First-principles data

We ran LAK on SnHfSr₂O₆ (C2/m) (remark: doubtful) and found that its hole conductivity effective mass (directional harmonic mean) is 2.063 mₑ.
We ran GGA-PBEsol on Al₃InMg₂O₈ (Cm) and found that its hole conductivity effective mass (directional harmonic mean) is 3.594 mₑ.